| Compound | System | Functional | Remark | Result |
|---|---|---|---|---|
| CH4 on an a-Ta2O5 surface with an OH density of 4.7 nm⁻² | 0.79 intact molecules per nm² | HSE06-D3//r2SCAN+rVV10 | not checked against measurements; one small patch, and a learned potential made the glass; the surface is metastable, as it has a lower form | adsorption energy (negative if bound) -0.30 eV |
| loss of one H atom from adsorbed CCH2CHCCCHCHC to the Ir(100) surface, leaving CCHCHCCCHCHC* and H* | - | harmonic transition-state theory on rev-vdW-DF2 | this method missed its lab check on barriers | log10 of the forward rate constant in s⁻¹ at 200 °C 6.2; log10 of the forward rate constant in s⁻¹ at 300 °C 7.4; log10 of the forward rate constant in s⁻¹ at 400 °C 8.3; 300 °C reverse rate constant per site at unit coverages, log10(k/s⁻¹) 4.4 |